clean, 2×1-reconstructed (001) face of silicon, band of the rock of PH2 bonded to Si (one mode per cell) at the reacting site after the step PH3(g) → PH2* + H* (at the two atoms of one dimer (bare Si and bare Ge)), supercell cross-section 2.4 nm² | GGA-PBEsol (remark: the product may have lower forms) | vibrational frequency in the harmonic approximation: 662 1/cm
trimethylsilylated amorphous SiO₂ (2.1 OSiMe3 nm⁻², 2.1 OH nm⁻²), band of the antisymmetric deformation of CH3 bonded to Si (18 modes per cell), supercell cross-section 1.5 nm² | rev-vdW-DF2 (remark: such values missed their lab check in r2SCAN+rVV10; one small patch, and a learned potential made the glass) | harmonic band position averaged over modes with intensities as weights: 1408 1/cm